Crystal  Symmetry  System  Method  Remark  Result
SiO2 on the polar faces of 4H-SiC  -  O atom (bonded to 1 Si at 1.59 Å and 1 Sb at 1.94 Å with an angle of 142°; bonded to the added Sb; 4.8 Å into the amorphous SiO2 from the interface at the Si face (0001) of 4H-SiC) at a Si dangling bond (backed by three O) with Sb in place of the Si (charge 0; 4.8 Å into the amorphous SiO2 from the interface at the Si face (0001) of 4H-SiC) in a stack  r2SCAN ΔSCF on HSE06 geometries  atoms' shifts narrowly missed their lab check; one small model of the interface  core-level O 1s binding-energy shift (relative to the same atom without the defect) -0.96 eV
Al2O3 on 4H-SiC(0001)  -  O atom (bonded to 2 Al at 1.71 to 1.77 Å with an angle of 111°; 4.7 Å from the defect's centre; 3.1 Å into the amorphous Al2O3 from the interface at the Si face (0001) of 4H-SiC) at interstitial H (charge -1; 2.9 Å into the amorphous Al2O3 from the interface at the Si face (0001) of 4H-SiC) in a stack  PBEsol ΔSCF on HSE06 geometries  atoms' shifts narrowly missed their lab check; one small model of the interface; includes a wider rearrangement of the stack  core-level O 1s binding-energy shift (relative to the same atom without the defect) -0.68 eV; initial-state part of the O 1s shift (relative to the same atom without the defect) -0.78 eV; final-state (screening) part of the O 1s shift (relative to the same atom without the defect) 0.10 eV
a-InGaZnO (In:Ga:Zn = 1:3:6)  -  O atom (of those within 4 Å) whose 1s level changes most at an O vacancy (charge +2)  HSE06 ΔSCF on r2SCAN geometries  not checked against measurements; a learned potential made the glass; without the cell's charged background, about 0.2 eV higher per unit of positive charge; some sites aren't minima in HSE06; most sites include a lasting rearrangement of the glass  core-level O 1s binding-energy shift (relative to its element's mean in the defect-free film, mean over 37 sites) 0.37 eV; core-level O 1s binding-energy shift (relative to its element's mean in the defect-free film, lowest of 37 sites) -0.92 eV; core-level O 1s binding-energy shift (relative to its element's mean in the defect-free film, highest of 37 sites) 1.23 eV; core-level O 1s binding-energy shift (relative to its element's mean in the defect-free film, mean over the 4 sites where it's bonded to 2 Ga and 1 Zn) 0.39 eV; core-level O 1s binding-energy shift (relative to its element's mean in the defect-free film, mean over the 3 sites where it's bonded to 2 Ga and 2 Zn) 1.06 eV; core-level O 1s binding-energy shift (relative to its element's mean in the defect-free film, mean over the 3 sites where it's bonded to 1 Ga and 2 Zn) -0.24 eV
pristine (001) facet of C54-type TiSi2  -  O atom (bonded to C and Ti, and to Ti of the surface; one of 2 alike) of intact adsorbed Ti(OiPr)4, adsorbed at an areal density of 0.64/nm²  r2SCAN ΔSCF on r2SCAN+rVV10 geometries  not checked against measurements; the thin slab distorts; the surface is metastable, as it has a lower form  core-level O 1s binding-energy shift (relative to O bonded to C and Ti in gaseous Ti(OiPr)4, after adding the adsorbate-free surface's work function) -1.24 eV; initial-state part of the O 1s shift (relative to O bonded to C and Ti in gaseous Ti(OiPr)4, after adding the adsorbate-free surface's work function) 0.88 eV; final-state (screening) part of the O 1s shift (relative to O bonded to C and Ti in gaseous Ti(OiPr)4, after adding the adsorbate-free surface's work function) -2.12 eV
Si4O5N2 on Si(001)  -  O atom (bonded to 2 Si at 1.61 to 1.64 Å with an angle of 147°; 2.4 Å from the defect's centre; 0.6 Å into the amorphous Si4O5N2 from the interface) at a regular Si-Si bond with added F (charge 0; spin moment 1 μB; 0.9 Å into the Si from the interface) in a stack  PBEsol ΔSCF on HSE06 geometries  atoms' shifts narrowly missed their lab check; one small model of the interface; the mean of any spin-split line; a bond of the stack has broken  core-level O 1s binding-energy shift (relative to the mean line inside the amorphous Si4O5N2 without the defect) -0.80 eV
amorphous In-Ga-Zn oxide (In:Ga:Zn = 4:1:1)  -  O atom (neighbours Zn at 2.08 Å (which has 5 O), In at 2.10 Å (6 O), In at 2.14 Å (6 O), In at 2.30 Å (6 O)), defect-free, quenched sample 5  HSE06 ΔSCF on r2SCAN geometries  not checked against measurements; a learned potential made the glass  core-level O 1s binding-energy shift (relative to its element's mean in the defect-free film) -0.38 eV
bare hexagonal La2O3(0001)  -  surface O atom (bonded to H and 3 La; donating an H bond to Cl; 0.4 Å above the adsorbate-free surface's top heavy atom) beside reacted HCl (split into Cl (on La) and H (on O)), coverage 0.83 per nm²  PBEsol ΔSCF on r2SCAN+rVV10 geometries  its lab check passed, but had no case like this; the substrate's O line converged slowly; other products may be lower; a little less sure, as it converged slowly  core-level O 1s binding-energy shift (relative to the substrate's own line) 2.29 eV
Al2O3/GaN(0001)  -  O atom (bonded to 3 Al at 1.81 to 1.88 Å; 5.4 Å from the defect's centre; 3.2 Å into the amorphous Al2O3 from the interface at the Ga face (0001) of GaN) at an O vacancy (charge 0; 1.1 Å into the amorphous Al2O3 from the interface at the Ga face (0001) of GaN) in a stack  PBEsol ΔSCF on HSE06 geometries  atoms' shifts narrowly missed their lab check; one small model of the interface; the glass has partly ordered; not converged with the cell's size  core-level O 1s binding-energy shift (relative to the mean line inside the amorphous Al2O3 without the defect) -0.49 eV; initial-state part of the O 1s shift (relative to the mean line inside the amorphous Al2O3 without the defect) -0.23 eV
GeO2 on Ge(111)  -  O atom (bonded to 2 Ge at 1.72 to 1.79 Å with an angle of 138°; 3.4 Å from the defect's centre; 0.5 Å into the amorphous GeO2 from the interface) at a Ge dangling bond (backed by three Ge) (charge -1; 0.5 Å into the Ge from the interface) in a stack  HSE06 ΔSCF  atoms' shifts narrowly missed their lab check; one small model of the interface  core-level O 1s binding-energy shift (relative to the same atom without the defect) -0.32 eV
bare zinc-blende ZnS(110)  -  O atom (bonded to H and C; donating an H bond to S) of intact adsorbed acetic acid, coverage 0.82 per nm²  PBEsol ΔSCF on r2SCAN+rVV10 geometries  not checked against measurements  core-level O 1s binding-energy shift (relative to O bonded to H and C in gaseous AcOH) -0.82 eV
hydroxylated α-cristobalite SiO2(101) (single silanols, 4.9 OH/nm²)  -  O atom (in C10H10O3Sc; bonded to C and O; accepting an H bond from O; one of 2 alike) of the adsorbed product of the step O-Sc(C5H5)2* + O3 → O-Sc(C5H5)(C5H5O3)* (earlier: ScCp3 binds at O-H and loses Cp as CpH), adsorbed at an areal density of 0.61/nm²  PBEsol ΔSCF on r2SCAN+rVV10 geometries  not checked against measurements; the product may have lower forms; less sure, as electrons probably drifted into a level that the hole pulls down  core-level O 1s binding-energy shift (relative to O bonded to O in gaseous O3) -3.01 eV
amorphous gallium-zinc oxide (5:1 Ga:Zn)  -  O atom (neighbours Ga at 1.80 Å (which has 4 O), Ga at 1.86 Å (6 O), Ga at 2.33 Å (5 O); 3.69 Å from the defect) at an O vacancy (charge 0; the missing O was bonded to 3 Ga; nearest metals Ga at 1.3 Å, Ga at 1.4 Å, Ga at 3.0 Å, Ga at 3.2 Å and Ga at 3.5 Å)  r2SCAN ΔSCF  not checked against measurements; a learned potential made the glass; includes a lasting rearrangement of the glass  core-level O 1s binding-energy shift (relative to its element's mean in the defect-free film) -1.10 eV
beta-Ga2O3  C2/m  Ti on Ga's site next to interstitial O, charge -1, on the Ga site with 6 O at 1.94 to 2.07 Å, atom: O with 1 Ti at 1.91 Å, 2 Ga at 1.93 Å and 4 O at 2.22 to 2.48 Å, part of the defect  r2SCAN ΔSCF  such values missed their lab check  core-level O 1s binding-energy shift (relative to the mean over O's sites in the perfect crystal) -2.04 eV; initial-state part of the O 1s shift (relative to the mean over O's sites in the perfect crystal) -1.67 eV; final-state (screening) part of the O 1s shift (relative to the mean over O's sites in the perfect crystal) -0.37 eV
amorphous indium-zinc oxide (1:1 In:Zn)  -  O atom (neighbours Zn at 1.99 Å (which has 4 O), In at 2.13 Å (5 O), In at 2.14 Å (5 O), In at 2.15 Å (5 O); 2.81 Å from the defect) at an O vacancy (charge +2; the missing O was bonded to 3 In and 1 Zn; nearest metals In at 2.0 Å, Zn at 2.2 Å, In at 2.4 Å, In at 2.5 Å and In at 3.5 Å)  LAK ΔSCF on r2SCAN geometries  not checked against measurements; a learned potential made the glass; without the cell's charged background, about 0.2 eV higher per unit of positive charge  core-level O 1s binding-energy shift (relative to its element's mean in the defect-free film) 0.88 eV
a-InGaZnO (In:Ga:Zn = 1:3:2)  -  O atom (neighbours Ga at 1.86 Å (which has 4 O), Ga at 1.92 Å (4 O), In at 2.12 Å (5 O); 2.67 Å from the defect) at an O vacancy holding one H (charge +1; as H on metal; the missing O was bonded to 2 In, 1 Ga and 1 Zn; nearest metals In at 2.0 Å, Zn at 2.1 Å, In at 2.4 Å, Ga at 3.0 Å and Ga at 3.3 Å)  LAK ΔSCF on r2SCAN geometries  not checked against measurements; a learned potential made the glass; without the cell's charged background, about 0.2 eV higher per unit of positive charge  core-level O 1s binding-energy shift (relative to its element's mean in the defect-free film) 0.68 eV
a-InGaZnO (In:Ga:Zn = 2:1:3)  -  O atom (neighbours Zn at 1.94 Å (which has 4 O), In at 2.04 Å (4 O), In at 2.10 Å (5 O); 3.88 Å from the defect) at interstitial H (charge -1; as H on metal; nearest metals Zn at 1.7 Å, In at 1.8 Å, Zn at 2.7 Å, Zn at 2.8 Å and Zn at 3.0 Å)  LAK ΔSCF on r2SCAN geometries  not checked against measurements; a learned potential made the glass; usually not the lowest form at this charge; includes a lasting rearrangement of the glass; without the cell's charged background, about 0.2 eV higher per unit of positive charge  core-level O 1s binding-energy shift (relative to its element's mean in the defect-free film) -0.47 eV